Relaxed structures from a DFT study of ZnEt2 adsorbed on hydroxylated MgO(111), with 13.1 bridging OH per nm²

They can include metastable forms and reference structures, such as a clean host or a free molecule. Learned potentials proposed many of the starting structures, and made any amorphous part.

A slab (C4H34Mg36O48Zn), relaxed in r2SCAN+rVV10 with the first 36 atoms held:
123
Lattice="10.2758 0 0 -5.1379 8.8991 0 0 0 33" pbc="T T F"
H 0.854 1.482 5
H 5.992 1.482 5
H 3.423 2.966 5
H 8.561 2.966 5
H 0.854 4.449 5
H 5.992 4.449 5
H -1.714 5.932 5
H 3.423 5.932 5
H 0.854 7.415 5
H 5.992 7.415 5
H -1.714 8.898 5
H 3.424 8.898 5
O 0.855 1.48 5.954
O 5.993 1.48 5.954
O 3.424 2.963 5.954
O 8.562 2.963 5.954
O 0.855 4.446 5.954
O 5.993 4.446 5.954
O -1.714 5.929 5.954
O 3.424 5.929 5.954
O 0.855 7.412 5.954
O 5.993 7.412 5.954
O -1.714 8.896 5.954
O 3.424 8.896 5.954
Mg 2.567 1.48 7.016
Mg 7.705 1.48 7.016
Mg -0.002 2.963 7.016
Mg 5.136 2.963 7.016
Mg 2.567 4.446 7.016
Mg 7.705 4.446 7.016
Mg -0.002 5.93 7.016
Mg 5.136 5.93 7.016
Mg -2.57 7.413 7.016
Mg 2.567 7.413 7.016
Mg -0.002 8.896 7.016
Mg 5.136 8.896 7.016
O -0.857 1.482 8.238
O 4.28 1.48 8.233
O 1.71 2.964 8.237
O 6.849 2.963 8.233
O -0.856 4.446 8.235
O 4.277 4.447 8.237
O 1.711 5.93 8.236
O 6.848 5.929 8.233
O -0.857 7.411 8.235
O 4.279 7.413 8.234
O -3.428 8.895 8.232
O 1.711 8.897 8.233
Mg 0.853 1.472 9.445
Mg 3.428 2.962 9.446
Mg 0.856 4.446 9.44
Mg 5.994 4.446 9.449
Mg -1.718 5.929 9.448
Mg 3.427 5.93 9.445
Mg 0.853 7.421 9.441
Mg -1.715 8.895 9.447
Mg 5.994 1.481 9.45
Mg 8.559 2.963 9.451
Mg 5.993 7.411 9.45
Mg 3.423 8.898 9.451
O 2.567 1.475 10.644
O 7.708 1.481 10.662
O 0.003 2.973 10.674
O 5.137 2.965 10.656
O -2.568 4.447 10.651
O 2.558 4.451 10.677
O 0.005 5.92 10.661
O 5.133 5.927 10.662
O -2.569 7.41 10.656
O 2.565 7.417 10.653
O -0.002 8.896 10.658
O 5.134 8.894 10.658
Mg 1.704 2.926 11.845
Mg 1.693 5.967 11.832
Mg 6.843 0.005 11.895
Mg 4.279 1.483 11.878
Mg 9.413 1.468 11.899
Mg 6.86 2.967 11.88
Mg 4.292 4.442 11.887
Mg -0.841 4.452 11.871
Mg -3.415 5.924 11.891
Mg -0.867 7.422 11.886
Mg 4.276 7.404 11.878
Mg -3.433 8.884 11.884
O 3.416 0.008 12.94
O 0.85 1.468 12.928
O 5.992 1.494 12.94
O -1.68 2.975 12.936
O 3.399 2.974 12.924
O 6 4.442 12.944
O -1.687 5.921 12.919
O 0.848 7.411 12.929
O 5.98 7.394 12.941
O 3.417 8.875 12.943
O 3.374 5.897 12.953
O 0.927 4.429 13.146
H 1.836 4.53 13.472
H 8.59 0.05 13.894
H 0.961 1.54 13.875
H 5.988 1.491 13.894
H 3.415 2.857 13.872
H 8.464 3.104 13.876
H 5.982 4.456 13.899
H -1.657 5.839 13.87
H 3.493 6.092 13.881
H 0.831 7.327 13.879
H -4.231 7.428 13.893
H -1.714 8.878 13.894
Zn 0.267 3.812 15.069
H -2.321 4.419 15.231
H 2.247 2.054 15.292
H 3.362 4.368 15.308
C -1.407 4.591 15.814
H -1.287 5.686 15.832
C 1.838 2.886 15.882
C 2.967 3.88 16.207
H 3.822 3.413 16.712
H 1.506 2.424 16.819
H 2.614 4.68 16.863
H 8.477 3.023 17.284
C -1.627 4.102 17.252
H -2.481 4.58 17.744
H -0.749 4.292 17.876

A slab (C4H34Mg36O48Zn), relaxed in r2SCAN+rVV10 with the first 36 atoms held:
123
Lattice="10.2758 0 0 -5.1379 8.8991 0 0 0 33" pbc="T T F"
H 0.854 1.482 5
H 5.992 1.482 5
H 3.423 2.966 5
H 8.561 2.966 5
H 0.854 4.449 5
H 5.992 4.449 5
H -1.714 5.932 5
H 3.423 5.932 5
H 0.854 7.415 5
H 5.992 7.415 5
H -1.714 8.898 5
H 3.424 8.898 5
O 0.855 1.48 5.954
O 5.993 1.48 5.954
O 3.424 2.963 5.954
O 8.562 2.963 5.954
O 0.855 4.446 5.954
O 5.993 4.446 5.954
O -1.714 5.929 5.954
O 3.424 5.929 5.954
O 0.855 7.412 5.954
O 5.993 7.412 5.954
O -1.714 8.896 5.954
O 3.424 8.896 5.954
Mg 2.567 1.48 7.016
Mg 7.705 1.48 7.016
Mg -0.002 2.963 7.016
Mg 5.136 2.963 7.016
Mg 2.567 4.446 7.016
Mg 7.705 4.446 7.016
Mg -0.002 5.93 7.016
Mg 5.136 5.93 7.016
Mg -2.57 7.413 7.016
Mg 2.567 7.413 7.016
Mg -0.002 8.896 7.016
Mg 5.136 8.896 7.016
O 6.85 -0.001 8.237
O 4.28 1.48 8.235
O 9.417 1.481 8.237
O 1.708 2.963 8.238
O 6.848 2.962 8.236
O -0.859 4.444 8.235
O 4.278 4.447 8.234
O 1.711 5.929 8.233
O 6.85 5.928 8.235
O -0.857 7.414 8.233
O 4.28 7.412 8.233
O -3.426 8.896 8.232
Mg 0.862 1.478 9.445
Mg 5.99 1.477 9.446
Mg 8.561 2.962 9.44
Mg 0.856 4.449 9.45
Mg 5.986 4.452 9.441
Mg -1.713 5.932 9.447
Mg 0.854 7.412 9.449
Mg 5.993 7.413 9.447
Mg 3.423 8.892 9.446
Mg 3.422 2.964 9.452
Mg 3.422 5.93 9.45
Mg -1.713 8.895 9.45
O -0.003 5.927 10.649
O -5.135 8.894 10.645
O 2.57 1.481 10.659
O 7.706 1.49 10.676
O -0.012 2.965 10.673
O 5.133 2.966 10.654
O 2.564 4.445 10.662
O 7.708 4.435 10.659
O 5.136 5.93 10.658
O -2.57 7.411 10.655
O 2.566 7.414 10.657
O 0.002 8.898 10.663
Mg -0.822 1.468 11.843
Mg 6.825 2.998 11.834
Mg 4.29 1.479 11.883
Mg 1.723 2.963 11.9
Mg -0.872 4.433 11.867
Mg 4.275 4.456 11.894
Mg 1.701 5.922 11.88
Mg 6.843 5.942 11.885
Mg -0.859 7.401 11.888
Mg 4.277 7.417 11.882
Mg -3.414 8.896 11.884
Mg 1.71 8.884 11.889
O 8.563 0.028 12.93
O 0.866 1.48 12.927
O 3.443 2.96 12.944
O 0.824 4.425 12.94
O 5.996 4.452 12.929
O -1.721 5.903 12.908
O 3.411 5.938 12.94
O 0.853 7.404 12.943
O 5.987 7.425 12.941
O -1.694 8.897 12.942
O 6.046 1.505 12.955
O 8.536 2.897 13.139
H 8.008 2.15 13.463
H 0.752 1.429 13.875
H 5.842 1.479 13.888
H 3.368 2.968 13.895
H 6.06 4.416 13.88
H 0.786 4.602 13.88
H -1.66 5.821 13.857
H 3.426 5.942 13.894
H -4.268 7.401 13.896
H 0.86 7.417 13.898
H -1.761 8.851 13.893
H 3.529 8.865 13.879
Zn -0.916 3.149 15.082
H -0.303 5.743 15.217
H -0.266 0.598 15.333
H -2.867 5.601 15.433
H 8.333 0.901 15.705
C 9.347 1.308 15.848
C -0.79 4.982 15.841
C -2.177 5.488 16.278
H -0.158 4.907 16.734
H -2.14 6.459 16.786
H -2.654 4.788 16.97
C -0.599 1.302 17.346
H 0.418 1.658 17.529
H 9.595 0.31 17.804
H 9.012 1.968 17.903

A slab (C4H34Mg36O48Zn), relaxed in r2SCAN+rVV10 with the first 36 atoms held:
123
Lattice="10.2758 0 0 -5.1379 8.8991 0 0 0 33" pbc="T T F"
H 0.854 1.482 5
H 5.992 1.482 5
H 3.423 2.966 5
H 8.561 2.966 5
H 0.854 4.449 5
H 5.992 4.449 5
H -1.714 5.932 5
H 3.423 5.932 5
H 0.854 7.415 5
H 5.992 7.415 5
H -1.714 8.898 5
H 3.424 8.898 5
O 0.855 1.48 5.954
O 5.993 1.48 5.954
O 3.424 2.963 5.954
O 8.562 2.963 5.954
O 0.855 4.446 5.954
O 5.993 4.446 5.954
O -1.714 5.929 5.954
O 3.424 5.929 5.954
O 0.855 7.412 5.954
O 5.993 7.412 5.954
O -1.714 8.896 5.954
O 3.424 8.896 5.954
Mg 2.567 1.48 7.016
Mg 7.705 1.48 7.016
Mg -0.002 2.963 7.016
Mg 5.136 2.963 7.016
Mg 2.567 4.446 7.016
Mg 7.705 4.446 7.016
Mg -0.002 5.93 7.016
Mg 5.136 5.93 7.016
Mg -2.57 7.413 7.016
Mg 2.567 7.413 7.016
Mg -0.002 8.896 7.016
Mg 5.136 8.896 7.016
O 4.28 1.481 8.233
O 9.418 1.48 8.233
O 1.712 2.963 8.233
O 6.85 2.966 8.237
O -0.859 4.447 8.237
O 4.28 4.447 8.235
O 1.709 5.93 8.237
O 6.848 5.929 8.236
O -0.859 7.411 8.235
O 4.279 7.413 8.233
O -3.426 8.894 8.235
O 1.711 8.896 8.233
Mg 3.425 -0.001 9.447
Mg 0.855 1.481 9.448
Mg 5.992 1.479 9.449
Mg 8.561 2.96 9.447
Mg 0.862 4.444 9.444
Mg 5.99 4.445 9.447
Mg -1.716 5.928 9.44
Mg 0.856 7.416 9.449
Mg 5.986 7.418 9.442
Mg 3.425 2.963 9.45
Mg 3.423 5.931 9.45
Mg 3.422 8.897 9.45
O -0.003 8.894 10.649
O 2.568 1.479 10.655
O 7.704 1.482 10.657
O 0.003 2.963 10.65
O 5.139 2.965 10.662
O 2.57 4.447 10.659
O -2.568 4.457 10.676
O -0.011 5.928 10.669
O 5.134 5.934 10.655
O -2.568 7.403 10.661
O 2.565 7.413 10.66
O 5.135 8.898 10.657
Mg -0.821 4.439 11.846
Mg 6.825 5.964 11.841
Mg 1.705 0.009 11.883
Mg 4.278 1.468 11.886
Mg 9.414 1.486 11.881
Mg 1.723 2.963 11.885
Mg 6.845 2.954 11.884
Mg 4.289 4.446 11.885
Mg 1.724 5.931 11.892
Mg -0.869 7.398 11.867
Mg 4.274 7.424 11.891
Mg 1.701 8.89 11.885
O 8.551 0.01 12.941
O 0.849 1.493 12.941
O 5.99 1.478 12.943
O -1.716 3 12.929
O 3.439 2.963 12.943
O 0.862 4.451 12.934
O 6.038 4.471 12.95
O 3.439 5.929 12.942
O -4.283 7.422 12.931
O 0.831 7.393 12.927
O -1.723 8.868 12.91
O -1.746 5.875 13.134
H -2.224 5.097 13.463
H 8.552 0.002 13.896
H 0.872 1.455 13.894
H 5.993 1.477 13.898
H -1.657 2.912 13.879
H 3.397 2.907 13.896
H 0.838 4.412 13.888
H 5.871 4.449 13.891
H 3.386 5.944 13.895
H -4.231 7.395 13.884
H 0.757 7.474 13.877
H -1.66 8.796 13.86
H -0.184 8.673 15.116
H -0.085 3.14 15.179
Zn -1.209 6.205 15.174
H 7.779 3.955 15.435
H 2.45 0.047 15.618
C -0.701 8.011 15.821
C -1.671 4.44 15.976
C -0.512 3.445 16.141
C -1.933 8.741 16.387
H 0.011 7.859 16.642
H -0.808 2.523 16.659
H 0.308 3.879 16.72
H 3.454 0.804 16.848
H -2.082 4.653 16.97
H -2.433 8.142 17.153

A slab (C4H34Mg36O48Zn), relaxed in r2SCAN+rVV10 with the first 36 atoms held:
123
Lattice="10.2758 0 0 -5.1379 8.8991 0 0 0 33" pbc="T T F"
H 0.854 1.482 5
H 5.992 1.482 5
H 3.423 2.966 5
H 8.561 2.966 5
H 0.854 4.449 5
H 5.992 4.449 5
H -1.714 5.932 5
H 3.423 5.932 5
H 0.854 7.415 5
H 5.992 7.415 5
H -1.714 8.898 5
H 3.424 8.898 5
O 0.855 1.48 5.954
O 5.993 1.48 5.954
O 3.424 2.963 5.954
O 8.562 2.963 5.954
O 0.855 4.446 5.954
O 5.993 4.446 5.954
O -1.714 5.929 5.954
O 3.424 5.929 5.954
O 0.855 7.412 5.954
O 5.993 7.412 5.954
O -1.714 8.896 5.954
O 3.424 8.896 5.954
Mg 2.567 1.48 7.016
Mg 7.705 1.48 7.016
Mg -0.002 2.963 7.016
Mg 5.136 2.963 7.016
Mg 2.567 4.446 7.016
Mg 7.705 4.446 7.016
Mg -0.002 5.93 7.016
Mg 5.136 5.93 7.016
Mg -2.57 7.413 7.016
Mg 2.567 7.413 7.016
Mg -0.002 8.896 7.016
Mg 5.136 8.896 7.016
O 4.279 1.481 8.233
O 9.418 1.481 8.235
O 1.71 2.963 8.236
O 6.849 2.964 8.236
O -0.859 4.446 8.237
O 4.28 4.447 8.235
O 1.711 5.929 8.234
O 6.849 5.929 8.236
O -0.859 7.412 8.234
O 4.28 7.413 8.234
O -3.427 8.896 8.234
O 1.711 8.896 8.232
Mg 0.854 1.481 9.448
Mg 5.993 1.48 9.443
Mg 3.423 2.964 9.446
Mg 5.993 4.448 9.449
Mg 3.423 5.929 9.447
Mg 0.855 7.411 9.443
Mg 5.993 7.413 9.448
Mg -1.716 8.897 9.444
Mg 3.424 8.896 9.444
Mg 8.562 2.964 9.45
Mg 0.854 4.446 9.45
Mg -1.715 5.928 9.45
O -0.002 8.895 10.649
O 2.567 1.481 10.658
O 7.703 1.477 10.654
O -0.003 2.964 10.665
O 5.138 2.963 10.659
O -2.569 4.449 10.669
O 2.568 4.446 10.661
O 0.002 5.929 10.661
O 5.136 5.93 10.661
O -2.573 7.415 10.659
O 2.567 7.411 10.655
O 5.135 8.896 10.66
Mg 4.281 1.48 11.869
Mg 9.419 1.476 11.877
Mg 1.712 2.962 11.88
Mg 6.848 2.962 11.875
Mg -0.857 4.445 11.896
Mg 4.279 4.447 11.879
Mg 1.712 5.931 11.882
Mg 6.847 5.932 11.889
Mg -0.858 7.415 11.863
Mg 4.279 7.413 11.877
Mg -3.426 8.897 11.882
Mg 1.71 8.894 11.863
O 0.855 1.479 12.943
O 5.995 1.474 12.938
O 3.426 2.96 12.941
O 8.565 2.958 12.942
O 0.859 4.447 12.946
O 5.991 4.444 12.943
O -1.718 5.93 12.939
O 3.424 5.931 12.943
O 0.85 7.417 12.939
O 5.99 7.416 12.945
O -1.708 8.896 12.935
O 3.418 8.894 12.937
H 3.46 0.035 13.888
H 5.954 1.404 13.888
H 0.865 1.471 13.897
H 8.428 2.802 13.872
H 3.443 2.955 13.894
H 0.885 4.422 13.9
H 5.965 4.458 13.896
H 3.409 5.928 13.897
H -1.588 6.078 13.871
H 5.964 7.429 13.899
H 0.88 7.479 13.891
H 3.382 8.852 13.889
H 6.764 2.815 15.179
H 0.021 6.067 15.188
H 8.915 1.407 15.403
H -2.133 7.479 15.362
Zn -1.753 4.446 15.926
C 7.41 2.862 16.061
C -0.639 6.031 16.061
H 7.542 0.675 16.229
C 8.199 1.553 16.217
C -1.43 7.341 16.189
H -0.772 8.219 16.202
H 6.74 2.993 16.919
H 0.017 5.908 16.931
H 8.77 1.537 17.148
H -2.016 7.369 17.11
